Relaxed structures from a DFT study of CH3 adsorbed on Si-terminated NbSi2(10-12) precovered with 16.9 Nb per nm²

They can include metastable forms and reference structures, such as a clean host or a free molecule. Learned potentials proposed many of the starting structures, and made any amorphous part.

A slab (CH3Nb53Si60), relaxed in rev-vdW-DF2 with the first 45 atoms held:
117
Lattice="14.3393 0 0 -4.658 10.7008 0 0 0 27.5" pbc="T T F"
Si 10.837 1.617 6
Si 6.56 2.243 6.037
Si -0.275 5.184 6
Si 9.787 5.81 6.037
Si 2.952 8.751 6
Si -1.325 9.377 6.037
Si 13.782 0.504 6.487
Si 2.67 4.071 6.487
Si 5.897 7.638 6.487
Nb 8.364 0.541 6.881
Si 4.105 1.081 6.863
Nb 11.592 4.108 6.881
Si 7.332 4.648 6.863
Nb 0.479 7.674 6.881
Si 10.559 8.215 6.863
Nb 0.284 2.986 7.313
Nb 3.511 6.553 7.313
Nb 6.738 10.12 7.313
Nb 1.702 0.082 7.744
Nb 4.929 3.648 7.744
Nb 8.156 7.215 7.744
Si 9.119 3.031 7.763
Si -1.993 6.598 7.763
Si 1.234 10.165 7.763
Si 12.238 1.901 8.138
Si 1.126 5.468 8.138
Si 4.353 9.035 8.138
Si 6.803 2.023 8.588
Si 2.526 2.649 8.626
Si 10.03 5.59 8.588
Si 5.753 6.216 8.626
Si -1.082 9.157 8.588
Si 8.981 9.783 8.626
Si 9.748 0.911 9.076
Si -1.364 4.478 9.076
Si 1.863 8.045 9.076
Nb 4.331 0.947 9.47
Si 0.071 1.487 9.451
Nb 7.558 4.514 9.47
Si 3.298 5.054 9.451
Nb 10.785 8.081 9.47
Si 6.525 8.621 9.451
Nb 10.589 3.393 9.901
Nb -0.523 6.96 9.901
Nb 2.704 10.526 9.901
Nb 11.999 0.481 10.331
Si 8.295 6.994 10.341
Si 5.082 3.443 10.403
Nb 0.892 4.039 10.366
Nb 4.126 7.61 10.36
Si -2.81 10.561 10.372
Si 8.194 2.302 10.694
Si 11.427 5.874 10.688
Si 0.323 9.434 10.675
Si 9.219 9.538 11.139
Si 2.768 2.41 11.215
Si 12.858 2.982 11.199
Si 5.983 5.963 11.241
Si 1.756 6.568 11.199
Si 4.962 10.155 11.188
Si 5.744 1.28 11.6
Si 8.981 4.827 11.582
Si -2.188 8.369 11.631
Si 10.318 1.95 12.022
Si -0.792 5.535 12.048
Si 2.45 9.082 12.028
Nb 6.778 8.492 12.111
Nb 0.318 1.322 12.169
Nb 3.53 4.883 12.211
Nb 3.398 0.132 12.434
Nb 6.661 3.755 12.492
Nb 9.77 7.244 12.473
Nb 8.006 0.872 12.837
Nb 11.255 4.413 12.795
Nb 0.104 8.035 12.799
Si 12.052 0.327 12.91
Si 1.024 3.923 12.991
Si 4.305 7.474 12.956
Si 7.164 6.346 13.483
Si 9.758 9.645 13.469
Si 3.226 2.469 13.673
Si 1.748 6.428 13.744
Si 12.847 2.786 13.841
Si 5.113 10.014 13.858
Nb 5.639 1.16 14.202
Nb 8.989 4.668 14.19
Nb -2.304 8.308 14.253
Nb 10.386 1.848 14.582
Nb -0.708 5.401 14.595
Nb 2.533 9.033 14.557
Nb 1.827 0.216 14.755
Si 7.608 2.66 14.794
Nb 5.083 3.934 14.762
Si 10.907 6.16 14.755
Si -0.255 9.758 14.752
Nb 5.786 7.939 15.116
Nb 8.751 7.859 15.113
Nb 13.188 0.618 15.163
Nb 0.621 2.55 15.221
Nb 2.319 4.464 15.286
Nb 3.746 6.462 15.304
Nb 11.565 3.952 15.94
Nb 0.52 7.573 15.919
Nb 8.276 0.446 15.976
Nb 7.101 5.278 15.983
Nb 6.638 10.087 16.073
Nb 3.638 1.622 16.2
Nb -1.967 6.809 16.737
Nb 9.078 3.143 16.837
Nb 1.158 10.297 16.824
Nb 6.139 2.297 16.92
Nb 9.459 5.802 16.932
Nb -1.625 9.392 16.902
C 1.92 3.094 17.235
H 0.923 2.751 17.599
H 2.01 4.14 17.62
H 2.649 2.542 17.909

A slab (CH3Nb53Si60), relaxed in rev-vdW-DF2 with the first 45 atoms held:
117
Lattice="14.3393 0 0 -4.658 10.7008 0 0 0 27.5" pbc="T T F"
Si 10.837 1.617 6
Si 6.56 2.243 6.037
Si -0.275 5.184 6
Si 9.787 5.81 6.037
Si 2.952 8.751 6
Si -1.325 9.377 6.037
Si 13.782 0.504 6.487
Si 2.67 4.071 6.487
Si 5.897 7.638 6.487
Nb 8.364 0.541 6.881
Si 4.105 1.081 6.863
Nb 11.592 4.108 6.881
Si 7.332 4.648 6.863
Nb 0.479 7.674 6.881
Si 10.559 8.215 6.863
Nb 0.284 2.986 7.313
Nb 3.511 6.553 7.313
Nb 6.738 10.12 7.313
Nb 1.702 0.082 7.744
Nb 4.929 3.648 7.744
Nb 8.156 7.215 7.744
Si 9.119 3.031 7.763
Si -1.993 6.598 7.763
Si 1.234 10.165 7.763
Si 12.238 1.901 8.138
Si 1.126 5.468 8.138
Si 4.353 9.035 8.138
Si 6.803 2.023 8.588
Si 2.526 2.649 8.626
Si 10.03 5.59 8.588
Si 5.753 6.216 8.626
Si -1.082 9.157 8.588
Si 8.981 9.783 8.626
Si 9.748 0.911 9.076
Si -1.364 4.478 9.076
Si 1.863 8.045 9.076
Nb 4.331 0.947 9.47
Si 0.071 1.487 9.451
Nb 7.558 4.514 9.47
Si 3.298 5.054 9.451
Nb 10.785 8.081 9.47
Si 6.525 8.621 9.451
Nb 10.589 3.393 9.901
Nb -0.523 6.96 9.901
Nb 2.704 10.526 9.901
Si -2.817 10.551 10.348
Nb 12.009 0.474 10.356
Si 5.078 3.433 10.353
Nb 0.896 4.039 10.358
Si 8.298 6.999 10.358
Nb 4.127 7.605 10.375
Si 8.201 2.305 10.684
Si 11.414 5.877 10.697
Si 0.31 9.436 10.693
Si 2.777 2.422 11.207
Si 12.851 3.011 11.181
Si 6.007 5.987 11.229
Si 1.746 6.571 11.19
Si 9.226 9.533 11.207
Si 4.971 10.139 11.195
Si 5.717 1.261 11.628
Si 8.961 4.83 11.62
Si -2.188 8.38 11.668
Si 10.321 1.943 12.031
Si -0.793 5.508 12.019
Si 2.441 9.066 12.038
Nb 0.298 1.343 12.113
Nb 3.54 4.907 12.129
Nb 6.768 8.482 12.142
Nb 3.35 0.174 12.434
Nb 6.619 3.731 12.43
Nb 9.781 7.292 12.491
Nb 7.996 0.855 12.789
Nb 11.235 4.412 12.801
Nb 0.103 7.968 12.788
Si 12.139 0.326 12.945
Si 0.997 3.885 12.971
Si 4.266 7.439 13.008
Si 3.749 2.684 13.534
Si -4.078 9.831 13.463
Si 7.077 6.31 13.57
Si 12.926 2.851 13.778
Si 1.787 6.405 13.774
Si 4.981 9.97 13.792
Nb 5.693 1.206 14.292
Nb 8.947 4.738 14.262
Nb -2.2 8.336 14.36
Nb -0.687 5.448 14.55
Nb 10.438 1.863 14.565
Nb 2.538 9.002 14.579
Si -0.137 9.751 14.643
Si 7.735 2.627 14.689
Si 10.964 6.175 14.712
Nb 5.467 4.309 14.819
Nb 2.276 0.737 14.878
Nb 8.841 7.891 15.005
Nb 13.597 0.753 15.054
Nb 2.381 4.305 15.092
Nb 5.698 7.909 15.143
Nb 6.919 10.081 15.415
Nb 3.682 6.454 15.538
Nb 0.39 2.931 15.609
Nb 11.596 3.97 15.942
Nb 0.537 7.601 15.934
Nb 8.31 0.456 15.965
Nb 3.988 2.119 16.295
Nb 7.136 5.643 16.316
Nb -1.882 6.654 16.748
Nb 9.135 3.221 16.799
Nb -1.557 9.434 16.794
Nb 1.131 10.368 16.779
Nb 6.428 2.537 16.93
Nb 9.617 5.962 16.93
C 5.265 6.958 17.374
H 4.213 6.681 17.685
H 5.418 7.932 17.868
H 5.851 6.232 18.014

A slab (CH3Nb53Si60), relaxed in rev-vdW-DF2 with the first 45 atoms held:
117
Lattice="14.3393 0 0 -4.658 10.7008 0 0 0 27.5" pbc="T T F"
Si 10.837 1.617 6
Si 6.56 2.243 6.037
Si -0.275 5.184 6
Si 9.787 5.81 6.037
Si 2.952 8.751 6
Si -1.325 9.377 6.037
Si 13.782 0.504 6.487
Si 2.67 4.071 6.487
Si 5.897 7.638 6.487
Nb 8.364 0.541 6.881
Si 4.105 1.081 6.863
Nb 11.592 4.108 6.881
Si 7.332 4.648 6.863
Nb 0.479 7.674 6.881
Si 10.559 8.215 6.863
Nb 0.284 2.986 7.313
Nb 3.511 6.553 7.313
Nb 6.738 10.12 7.313
Nb 1.702 0.082 7.744
Nb 4.929 3.648 7.744
Nb 8.156 7.215 7.744
Si 9.119 3.031 7.763
Si -1.993 6.598 7.763
Si 1.234 10.165 7.763
Si 12.238 1.901 8.138
Si 1.126 5.468 8.138
Si 4.353 9.035 8.138
Si 6.803 2.023 8.588
Si 2.526 2.649 8.626
Si 10.03 5.59 8.588
Si 5.753 6.216 8.626
Si -1.082 9.157 8.588
Si 8.981 9.783 8.626
Si 9.748 0.911 9.076
Si -1.364 4.478 9.076
Si 1.863 8.045 9.076
Nb 4.331 0.947 9.47
Si 0.071 1.487 9.451
Nb 7.558 4.514 9.47
Si 3.298 5.054 9.451
Nb 10.785 8.081 9.47
Si 6.525 8.621 9.451
Nb 10.589 3.393 9.901
Nb -0.523 6.96 9.901
Nb 2.704 10.526 9.901
Si -2.815 10.557 10.347
Nb 12.01 0.47 10.36
Si 5.077 3.43 10.357
Nb 0.897 4.039 10.356
Si 8.3 7 10.353
Nb 4.124 7.606 10.364
Si 8.195 2.306 10.694
Si 11.417 5.877 10.693
Si 0.307 9.442 10.689
Si 2.779 2.423 11.218
Si 12.854 3 11.182
Si 6.009 5.986 11.22
Si 1.746 6.568 11.172
Si 9.227 9.532 11.212
Si 4.968 10.139 11.205
Si 8.959 4.83 11.62
Si -2.183 8.385 11.65
Si 5.703 1.269 11.656
Si 10.317 1.937 12.037
Si -0.789 5.501 12.015
Si 2.437 9.069 12.03
Nb 0.305 1.342 12.129
Nb 3.537 4.91 12.121
Nb 6.773 8.472 12.144
Nb 3.343 0.174 12.449
Nb 6.614 3.742 12.43
Nb 9.793 7.286 12.477
Nb 7.987 0.85 12.796
Nb 11.242 4.407 12.791
Nb 0.105 7.966 12.767
Si 12.13 0.311 12.96
Si 1.027 3.877 12.959
Si 4.242 7.449 12.975
Si 7.096 6.293 13.545
Si -4.033 9.833 13.465
Si 3.731 2.718 13.573
Si 1.817 6.451 13.748
Si 12.902 2.816 13.773
Si 4.989 9.996 13.819
Nb 5.659 1.253 14.342
Nb 8.972 4.746 14.274
Nb -2.18 8.297 14.327
Nb -0.661 5.432 14.544
Nb 10.438 1.839 14.578
Nb 2.536 9.034 14.573
Si -0.122 9.73 14.613
Si 7.737 2.65 14.666
Si 10.999 6.151 14.711
Nb 5.456 4.399 14.843
Nb 2.365 0.692 14.938
Nb 8.884 7.886 14.998
Nb 13.597 0.704 15.053
Nb 2.389 4.401 15.103
Nb 5.677 7.863 15.065
Nb 0.452 2.899 15.477
Nb 6.915 10.02 15.464
Nb 3.63 6.538 15.577
Nb 11.63 3.939 15.934
Nb 0.554 7.593 15.934
Nb 8.25 0.493 15.983
Nb 3.966 2.284 16.337
Nb 7.274 5.644 16.289
Nb 9.17 3.226 16.782
Nb -1.818 6.592 16.756
Nb -1.634 9.308 16.751
Nb 0.975 10.48 16.763
Nb 6.498 2.661 16.954
Nb 9.705 5.997 16.957
C 4.998 1.56 18.449
H 3.943 1.897 18.628
H 4.997 0.514 18.863
H 5.589 2.139 19.195

A slab (CH3Nb53Si60), relaxed in rev-vdW-DF2 with the first 45 atoms held:
117
Lattice="14.3393 0 0 -4.658 10.7008 0 0 0 27.5" pbc="T T F"
Si 10.837 1.617 6
Si 6.56 2.243 6.037
Si -0.275 5.184 6
Si 9.787 5.81 6.037
Si 2.952 8.751 6
Si -1.325 9.377 6.037
Si 13.782 0.504 6.487
Si 2.67 4.071 6.487
Si 5.897 7.638 6.487
Nb 8.364 0.541 6.881
Si 4.105 1.081 6.863
Nb 11.592 4.108 6.881
Si 7.332 4.648 6.863
Nb 0.479 7.674 6.881
Si 10.559 8.215 6.863
Nb 0.284 2.986 7.313
Nb 3.511 6.553 7.313
Nb 6.738 10.12 7.313
Nb 1.702 0.082 7.744
Nb 4.929 3.648 7.744
Nb 8.156 7.215 7.744
Si 9.119 3.031 7.763
Si -1.993 6.598 7.763
Si 1.234 10.165 7.763
Si 12.238 1.901 8.138
Si 1.126 5.468 8.138
Si 4.353 9.035 8.138
Si 6.803 2.023 8.588
Si 2.526 2.649 8.626
Si 10.03 5.59 8.588
Si 5.753 6.216 8.626
Si -1.082 9.157 8.588
Si 8.981 9.783 8.626
Si 9.748 0.911 9.076
Si -1.364 4.478 9.076
Si 1.863 8.045 9.076
Nb 4.331 0.947 9.47
Si 0.071 1.487 9.451
Nb 7.558 4.514 9.47
Si 3.298 5.054 9.451
Nb 10.785 8.081 9.47
Si 6.525 8.621 9.451
Nb 10.589 3.393 9.901
Nb -0.523 6.96 9.901
Nb 2.704 10.526 9.901
Nb 12.009 0.471 10.359
Si 5.079 3.435 10.354
Nb 0.895 4.037 10.362
Si 8.303 7 10.364
Nb 4.125 7.602 10.365
Si -2.822 10.554 10.35
Si 8.199 2.309 10.688
Si 11.417 5.882 10.695
Si 0.312 9.435 10.683
Si 2.776 2.419 11.205
Si 12.849 3.012 11.185
Si 6.009 5.979 11.23
Si 1.742 6.57 11.185
Si 9.223 9.528 11.213
Si 4.972 10.132 11.199
Si 5.719 1.268 11.621
Si 8.956 4.821 11.624
Si -2.177 8.381 11.644
Si 10.322 1.946 12.034
Si -0.784 5.513 12.033
Si 2.443 9.069 12.026
Nb 0.293 1.337 12.123
Nb 3.534 4.905 12.125
Nb 6.763 8.469 12.158
Nb 3.363 0.178 12.415
Nb 6.602 3.727 12.449
Nb 9.795 7.282 12.506
Nb 7.993 0.851 12.786
Nb 11.24 4.428 12.797
Nb 0.111 7.989 12.787
Si 12.131 0.319 12.95
Si 0.999 3.881 12.972
Si 4.238 7.436 12.974
Si 3.8 2.707 13.524
Si -4.15 9.802 13.493
Si 7.098 6.286 13.566
Si 12.915 2.847 13.766
Si 1.786 6.407 13.763
Si 4.967 9.972 13.804
Nb 5.699 1.187 14.283
Nb 8.964 4.718 14.279
Nb -2.211 8.325 14.296
Nb 10.431 1.853 14.571
Nb -0.664 5.462 14.575
Nb 2.507 9.013 14.561
Si 7.728 2.613 14.705
Si -0.176 9.763 14.665
Nb 2.223 0.725 14.799
Si 10.97 6.158 14.755
Nb 5.505 4.342 14.896
Nb 8.846 7.892 15.043
Nb 13.55 0.758 15.073
Nb 2.419 4.304 15.082
Nb 5.672 7.853 15.073
Nb 6.91 10.021 15.411
Nb 3.642 6.476 15.521
Nb 0.415 2.919 15.564
Nb 8.284 0.431 15.982
Nb 11.676 3.922 15.951
Nb 0.522 7.614 15.95
Nb 3.981 2.028 16.271
Nb 7.307 5.642 16.31
Nb -1.896 6.841 16.749
Nb 9.188 3.124 16.821
Nb -1.645 9.484 16.784
Nb 1.129 10.31 16.802
Nb 6.387 2.465 16.934
Nb 9.685 5.802 17.008
H 11.979 3.715 18.308
C 10.889 3.963 18.281
H 10.418 3.131 18.863
H 10.799 4.856 18.948

A slab (CH3Nb53Si60), relaxed in rev-vdW-DF2 with the first 45 atoms held:
117
Lattice="14.3393 0 0 -4.658 10.7008 0 0 0 27.5" pbc="T T F"
Si 10.837 1.617 6
Si 6.56 2.243 6.037
Si -0.275 5.184 6
Si 9.787 5.81 6.037
Si 2.952 8.751 6
Si -1.325 9.377 6.037
Si 13.782 0.504 6.487
Si 2.67 4.071 6.487
Si 5.897 7.638 6.487
Nb 8.364 0.541 6.881
Si 4.105 1.081 6.863
Nb 11.592 4.108 6.881
Si 7.332 4.648 6.863
Nb 0.479 7.674 6.881
Si 10.559 8.215 6.863
Nb 0.284 2.986 7.313
Nb 3.511 6.553 7.313
Nb 6.738 10.12 7.313
Nb 1.702 0.082 7.744
Nb 4.929 3.648 7.744
Nb 8.156 7.215 7.744
Si 9.119 3.031 7.763
Si -1.993 6.598 7.763
Si 1.234 10.165 7.763
Si 12.238 1.901 8.138
Si 1.126 5.468 8.138
Si 4.353 9.035 8.138
Si 6.803 2.023 8.588
Si 2.526 2.649 8.626
Si 10.03 5.59 8.588
Si 5.753 6.216 8.626
Si -1.082 9.157 8.588
Si 8.981 9.783 8.626
Si 9.748 0.911 9.076
Si -1.364 4.478 9.076
Si 1.863 8.045 9.076
Nb 4.331 0.947 9.47
Si 0.071 1.487 9.451
Nb 7.558 4.514 9.47
Si 3.298 5.054 9.451
Nb 10.785 8.081 9.47
Si 6.525 8.621 9.451
Nb 10.589 3.393 9.901
Nb -0.523 6.96 9.901
Nb 2.704 10.526 9.901
Si -2.821 10.554 10.349
Nb 12.009 0.471 10.358
Si 5.08 3.435 10.352
Nb 0.896 4.04 10.359
Si 8.303 6.998 10.361
Nb 4.123 7.601 10.364
Si 8.198 2.31 10.69
Si 11.415 5.878 10.7
Si 0.309 9.438 10.688
Si 2.777 2.423 11.202
Si 12.852 3.013 11.183
Si 6.009 5.982 11.222
Si 1.74 6.571 11.183
Si 9.226 9.531 11.215
Si 4.972 10.132 11.195
Si 5.72 1.271 11.626
Si 8.955 4.824 11.636
Si -2.187 8.386 11.66
Si 10.324 1.937 12.031
Si -0.794 5.508 12.032
Si 2.439 9.066 12.026
Nb 0.298 1.341 12.114
Nb 3.532 4.906 12.115
Nb 6.766 8.471 12.154
Nb 3.362 0.186 12.416
Nb 6.605 3.734 12.441
Nb 9.787 7.288 12.501
Nb 7.998 0.848 12.788
Nb 11.238 4.406 12.798
Nb 0.103 7.977 12.784
Si 12.145 0.314 12.951
Si 1.001 3.878 12.972
Si 4.236 7.429 12.973
Si 3.796 2.717 13.52
Si -4.13 9.824 13.493
Si 7.089 6.289 13.559
Si 12.933 2.856 13.784
Si 1.798 6.419 13.766
Si 4.984 9.97 13.791
Nb 5.708 1.226 14.292
Nb 8.963 4.744 14.31
Nb -2.198 8.375 14.34
Nb 10.445 1.849 14.562
Nb -0.638 5.455 14.573
Nb 2.533 9.012 14.565
Si -0.127 9.775 14.63
Si 7.745 2.63 14.686
Si 11.009 6.183 14.695
Nb 2.255 0.769 14.82
Nb 5.487 4.385 14.872
Nb 8.864 7.849 15.043
Nb 13.566 0.764 15.075
Nb 2.405 4.309 15.086
Nb 5.654 7.847 15.072
Nb 6.926 10.011 15.398
Nb 0.411 2.928 15.609
Nb 3.623 6.482 15.566
Nb 11.631 3.975 15.933
Nb 0.527 7.629 15.943
Nb 8.319 0.434 15.961
Nb 4.005 2.09 16.28
Nb 7.248 5.632 16.306
Nb 9.166 3.127 16.789
Nb -1.975 6.805 16.79
Nb -1.576 9.54 16.766
Nb 1.149 10.351 16.78
Nb 6.439 2.52 16.927
Nb 9.782 5.9 17.002
C 11.04 6.685 18.819
H 10.511 7.572 19.208
H 10.578 5.786 19.3
H -2.28 6.714 19.261
